Crystal	Space group	Case	Functional	Remark	Result
the reaction Mo((CH3)3CN)2Cl2* → Mo((CH3)3CN)2Cl* + Cl* on Mo(110) precovered with 2.3 (CH3)3CN per nm²	-	1.75 nm² cell	harmonic transition-state theory on r²SCAN+rVV10//rev-vdW-DF2	the same calculation in rev-vdW-DF2 missed its lab check on clean surfaces' barriers; it may split as it lands; the saddle has no imaginary mode on a rigid slab; may be too fast, as any rise to the separated fragments isn't counted	log₁₀ of the forward rate constant kf (s⁻¹) at 200 °C 10.4; log₁₀ of the forward rate constant kf (s⁻¹) at 300 °C 10.9; log₁₀ of the forward rate constant kf (s⁻¹) at 400 °C 11.2
gaseous VO(OEt)2	-	name: diethoxooxovanadium	ωB97M-V//ωB97X-D3(BJ)	not checked against measurements	adiabatic IE 8.11 eV
reaction cyclo[C(CHC)CCHCHCH]* → cyclo[CCCHCHCH]* + CHC* on Al-terminated Ni2Al3(10-11)	-	-	harmonic transition-state theory on RPBE//rev-vdW-DF2	-	log₁₀ of the forward rate constant kf (s⁻¹) at 200 °C -4.8; log₁₀ of the forward rate constant kf (s⁻¹) at 300 °C -1.7; log₁₀ of the forward rate constant kf (s⁻¹) at 400 °C 0.5; log10 of the reverse rate coefficient in s⁻¹ per surface site at 300 °C, for unit coverages of the reacting species -1.0
zinc-blende carborundum	-	B_C-B_C pair, 3C polytype, charge +1, spin 1/2, about Cs symmetry	PBEsol on HSE06 geometries	probably depends on the cell's size	net unpaired spin on all boron atoms combined 0.17 electrons; net unpaired spin on all carbon atoms combined 0.67 electrons; net unpaired spin on all silicon atoms combined 0.16 electrons
m-zirconium oxide	-	Se_O, charge +3, spin 1/2, on the O site with 3 Zr at a mean 2.09 Å, about C1 symmetry, nucleus: Se with 2 O at 1.90 to 2.04 Å and 4 Zr at 2.58 to 3.03 Å, part of the defect and with the most spin	r²SCAN on HSE06 geometries	this charge is never the stable one; the isotropic part lacks core polarization; in a test radical the isotropic part was over 25% off the all-electron value	isotropic part of the ⁷⁷Se hyperfine interaction 858 MHz; ⁷⁷Se dipolar hyperfine constant T (A∥ = A_iso + 2T) 265 MHz
amorphous Ga-Zn mixed oxide with a molar Ga-to-Zn ratio of 2:1	-	O atom (bonded to 1 Ga and 2 Zn at 1.87 to 1.96 Å), defect-free, quenched sample 5	LAK on r²SCAN geometries	such values missed their lab check; a learned potential made the glass; the sign means little, as η is near 1	¹⁷O C_Q -3.86 MHz
amorphous In-Ga-Zn oxide (In:Ga:Zn = 2:3:1)	-	O atom (neighbours Ga at 1.90 Å (which has 4 O), Ga at 1.90 Å (4 O), Zn at 2.00 Å (4 O), Zn at 2.15 Å (4 O)), defect-free, quenched sample 8, 1 eV broadening, energy scale calibrated to ZnO's measured peak	r²SCAN with half a core hole	not checked against measurements; a learned potential made the glass	σ_peak (O K-edge absorption, 1st of 2 peaks) 1.28 Mb; O K-edge XAS peak cross-section (peak 2 of 2) 1.00 Mb
surface step Si2H6* + Cl* → SiH3SiH2* + HCl* on the Si-terminated (112) surface of tetragonal MoSi2 with 8.1 pre-adsorbed Cl per nm²	-	1.24 nm² cell	RPBE//rev-vdW-DF2	the layer has a lower arrangement that the search missed; the barrier may be too high, as the path starts above the reactants' lowest state; the surface itself rearranges; the layer rearranges into a higher form than its reference, and a lower one may exist; may include a further rebuilding of the surface	transition-state energy relative to that on the clean surface, both referenced to the gas phase 2.59 eV
adsorbate-free Si(100) reconstructed p(2×2) with buckled dimers	-	reaction HfCp(NMe2)3 → Hf(C5H5)(NMe2)2* + NMe2* (dissociative adsorption), 1.18 nm² cell	RPBE//r²SCAN+rVV10	r2SCAN+rVV10 missed its lab check on barriers; a barrierless path may exist; a higher saddle may lie on the way; a lower path may exist; the saddle covers only a later part of the step; the saddle covers only part of the step	reverse activation energy 0.68 eV
hydroxylated MgO (111) surface carrying 13.1 bridging OH per square nanometre	-	reaction O-H* + TiCl4 → O-TiCl3* + HCl (first ligand exchange), 0.91 nm² cell	transition-state theory on rev-vdW-DF2//r²SCAN+rVV10	r2SCAN+rVV10 missed its lab check on barriers; a lower path may exist; the path was followed in a higher electronic state; the saddle may be that of another motion	decadic logarithm of the rate per available site in 1/s, from the gas phase over the barrier, at 1 Torr and 200 °C 4.0; decadic logarithm of the rate per available site in 1/s, from the gas phase over the barrier, at 1 Torr and 300 °C 3.6; decadic logarithm of the rate per available site in 1/s, from the gas phase over the barrier, at 1 Torr and 400 °C 3.3; log10(k/s⁻¹) from an intermediate at 100 °C 8.2; log10(k/s⁻¹) from an intermediate at 200 °C 9.0; log10(k/s⁻¹) from an intermediate at 300 °C 9.6
zinc-blende gallium(III) arsenide	F-43m, No. 216	N_As-O_As pair, charge 0, spin 1/2, about Cs symmetry, nucleus: N with 4 Ga at 2.03 to 2.07 Å, part of the defect, 2.07 Å from the atom with the most spin	DD-PBE0 on HSE06 geometries	this charge is never the stable one	¹⁴N isotropic hyperfine coupling constant 33.5 MHz; axial part b of the ¹⁴N hyperfine interaction (A∥ = a_iso + 2b) 3.52 MHz; ¹⁴N nuclear quadrupole coupling constant -0.33 MHz; N↑ − N↓ in the atom's Voronoi cell 0.083 electrons
bilayer of HfSSe (S-Hf-Se from the bottom) on GaSe in AbbA AbC stacking	-	sites lettered from the bottom, anions in capitals, strained to a common lattice	DFT-LDA	not checked against measurements	stacking energy relative to AbbA BcA 59.06 meV per unit cell; van der Waals gap (distance between facing atomic planes) 3.563 Å; electrostatic potential of the top vacuum region relative to the bottom one -237.2 mV